Computed values

compound	case	functional	remark	result
Si(111), with one Cl on each top Si atom	etch step (*Si)3SiCl + HF(g) → (*Si)2SiClF + *SiH (HF breaking the Si-Si back bond), 1.15 nm² cell	transition-state theory on rev-vdW-DF2//r2SCAN+rVV10	r2SCAN+rVV10 missed its lab check on barriers; a higher saddle may lie on the way; other bonds change too	log10 of the rate per vacant site in s⁻¹ for barrier crossing from the gas phase, 1 Torr and 25 °C -30.6; log10 of the rate per vacant site in s⁻¹ for barrier crossing from the gas phase, 1 Torr and 250 °C -16.3; log10 of the rate per vacant site in s⁻¹ for barrier crossing from the gas phase, 1 Torr and 600 °C -8.6; log10 of the unimolecular rate constant in s⁻¹ at 25 °C, adsorbed state to transition state -24.1
α-cristobalite SiO$_2$(101) at a single-silanol coverage of 4.9 groups/nm²	etch step (*O)3Si(OCH3) + HCl(g) → (*O)2SiCl(OCH3) + *OH (HCl breaking the Si-O back bond), simulation cell of 1.63 nm²	transition-state theory on HSE06-D3(BJ)//r2SCAN+rVV10 with a ωB97M-V cluster correction	r2SCAN+rVV10 missed its lab check on barriers	base-10 logarithm of the reaction rate in s⁻¹ per unoccupied site, starting from the gaseous reactant at 1 Torr and 25 °C -20.1; base-10 logarithm of the reaction rate in s⁻¹ per unoccupied site, starting from the gaseous reactant at 1 Torr and 250 °C -10.5; base-10 logarithm of the reaction rate in s⁻¹ per unoccupied site, starting from the gaseous reactant at 1 Torr and 600 °C -5.3; common logarithm of the rate coefficient in s⁻¹ for crossing the barrier from the adsorbed state at 25 °C -15.9; common logarithm of the rate coefficient in s⁻¹ for crossing the barrier from the adsorbed state at 250 °C -3.7; common logarithm of the rate coefficient in s⁻¹ for crossing the barrier from the adsorbed state at 600 °C 2.8
(2×1) phase of H-covered Si(001)	reaction Ge2H6(g) + H* → GeH3* + GeH4(g) (exchange with a surface group; the molecule's Ge atom gives one of its own H atoms to the leaving group, and takes the surface's) at a surface Ge atom next to Ge, A = 2.36 nm² per surface cell	transition-state theory on HSE06-D3(BJ)//r2SCAN+rVV10	not checked against measurements	log₁₀ of the rate of crossing the barrier from the gas, per free site, in s⁻¹, at p = 1 Torr and T = 400 °C -5.8; log₁₀ of the rate of crossing the barrier from the gas, per free site, in s⁻¹, at p = 1 Torr and T = 600 °C -3.7; log₁₀ of the rate of crossing the barrier from the gas, per free site, in s⁻¹, at p = 1 Torr and T = 800 °C -2.3; log₁₀ of the rate of crossing the barrier from the gas, per free site, in s⁻¹, at p = 1 Torr and T = 1000 °C -1.3; log10 of the rate coefficient in s⁻¹ for crossing the barrier out of the adsorbed state at 400 °C 1.5; log10 of the rate coefficient in s⁻¹ for crossing the barrier out of the adsorbed state at 600 °C 4.3
β-Si3N4(0001) with 6.0 NH2 and 6.0 NH per nm²	reaction N-Si(SiCl3)Cl2* + NH3 → N-Si(SiCl3)Cl(NH2)* + HCl (co-reactant's ligand exchange; following N-H* + Si2Cl6 → N-Si(SiCl3)Cl2* + HCl; the grafted Si is bonded to one NH of the surface; SiCl3 = trichlorosilyl), 1.50 nm² cell	transition-state theory on RPBE//r2SCAN+rVV10	r2SCAN+rVV10 missed its lab check on barriers; the products lie above the transition state; the saddle may be that of another motion	log₁₀ of the rate of crossing the barrier from the gas, per free site, in s⁻¹, at p = 1 Torr and T = 100 °C -5.7; log₁₀ of the rate of crossing the barrier from the gas, per free site, in s⁻¹, at p = 1 Torr and T = 200 °C -3.9; log₁₀ of the rate of crossing the barrier from the gas, per free site, in s⁻¹, at p = 1 Torr and T = 300 °C -2.7; log₁₀ of the rate of crossing the barrier from the gas, per free site, in s⁻¹, at p = 1 Torr and T = 400 °C -1.9
Ge(100)-(2×1), with one Cl on each dimer atom	etch step (*Ge)2(*GeCl)GeCl + HCl(g) → (*Ge)2GeCl2 + *GeHCl (HCl breaking the Ge-Ge dimer bond), 1.28 nm² cell	transition-state theory on r2SCAN+rVV10	this method missed its lab check on barriers	log10 of the rate per vacant site in s⁻¹ for barrier crossing from the gas phase, 1 Torr and 25 °C -19.3; log10 of the rate per vacant site in s⁻¹ for barrier crossing from the gas phase, 1 Torr and 250 °C -9.7; log10 of the rate per vacant site in s⁻¹ for barrier crossing from the gas phase, 1 Torr and 600 °C -4.5; log10 of the unimolecular rate constant in s⁻¹ at 25 °C, adsorbed state to transition state -12.7
otherwise H-passivated Si(001)-2×1 surface	reaction SiH2Cl2(g) → SiH2Cl* + Cl* (dissociative adsorption; SiH2Cl goes to the C atom and Cl to the Si atom) at the two atoms of one dimer (bare Si and bare C), A = 2.36 nm² per surface cell	transition-state theory on ωB97M-V//r2SCAN+rVV10 with a CCSD(T) cluster correction	r2SCAN+rVV10 missed its lab check on barriers	log₁₀ of the rate of crossing the barrier from the gas, per free site, in s⁻¹, at p = 1 Torr and T = 400 °C 2.9; log₁₀ of the rate of crossing the barrier from the gas, per free site, in s⁻¹, at p = 1 Torr and T = 600 °C 2.7; log₁₀ of the rate of crossing the barrier from the gas, per free site, in s⁻¹, at p = 1 Torr and T = 800 °C 2.5; log₁₀ of the rate of crossing the barrier from the gas, per free site, in s⁻¹, at p = 1 Torr and T = 1000 °C 2.5; log10 of the rate coefficient in s⁻¹ for crossing the barrier out of the adsorbed state at 400 °C 10.6; log10 of the rate coefficient in s⁻¹ for crossing the barrier out of the adsorbed state at 600 °C 10.9
6-coordinate surface site on α-AlF$_3$(01$\bar{1}$2)	ligand transfer F* + BCl3 → Cl* + BFCl2, which hands Cl to a top Al atom (originally bonded to 6 F), surface area of 1.92 nm² per cell	transition-state theory on ωB97M-V//r2SCAN+rVV10	r2SCAN+rVV10 missed its lab check on barriers; a lower path may exist	log10 of the rate per vacant site in s⁻¹ for barrier crossing from the gas phase, 1 Torr and 150 °C 2.4; log10 of the rate per vacant site in s⁻¹ for barrier crossing from the gas phase, 1 Torr and 250 °C 2.0; log10 of the rate per vacant site in s⁻¹ for barrier crossing from the gas phase, 1 Torr and 350 °C 1.7